DFT results

Calculations on the reactant adduct in the vapor-phase protolysis step Al(C2H5)(OH)2 + H2O → Al(OH)3 + C2H6 (spin singlet) with ωB97X-D3(BJ) yield a length of the Al–C bond that is cleaved in the reaction of 1.96 Å, a bond order (Mayer) of the Al–C bond broken on going from reactants to products of 1.01, a length of the H–O bond that is cleaved in the reaction of 0.97 Å, a bond order (Mayer) of the H–O bond broken on going from reactants to products of 0.94, a r_Al–O (bond formed during the reaction) of 1.99 Å and a Mayer bond index of the Al-O bond that the reaction creates of 0.51.
With ωB97X-D3(BJ), we obtain for the Al(CH3)2(OH) + H2O → Al(CH3)(OH)2 + CH4 protolysis transition state in the gas phase (singlet-state reaction) a bond-breaking Al···C distance of 2.12 Å, an order of the breaking aluminum-carbon bond from Mayer analysis of 0.67, a bond-breaking H···O distance of 1.19 Å, an order of the breaking hydrogen-oxygen bond from Mayer analysis of 0.49, an Al-O distance (forming bond) of 1.88 Å and a Mayer bond order of the developing aluminum–oxygen bond of 0.67.
Calculations on an intermediate formed when Ti(CH3)Cl3 undergoes gas-phase ligand exchange with AlH(CH3)2 to yield TiHCl3 and Al(CH3)3 (singlet state, old and new bonds both present) with ωB97X-D3(BJ) yield a r_Al–C (bond formed during the reaction) of 2.18 Å and a Mayer bond index of the Al-C bond that the reaction creates of 0.45.
With ωB97X-D3(BJ), we obtain for an intermediate of the gas-phase ligand exchange Sc(MeCp)3 + Al(CH3)3 → Sc(MeCp)2(CH3) + Al(MeCp)(CH3)2 (singlet state, old and new bonds both present) a r_Al–C (bond formed during the reaction) of 2.14 Å and a Mayer bond index of the Al-C bond that the reaction creates of 0.71.
Calculations on the reactant complex of the gas-phase ligand exchange Hf(N(CH3)2)3Cp + AlH3 → HfH(N(CH3)2)3 + AlH2Cp (singlet) with ωB97X-D3(BJ) yield a r_Al–C (bond formed during the reaction) of 3.43 Å and a Mayer bond index of the Al-C bond that the reaction creates of 0.00.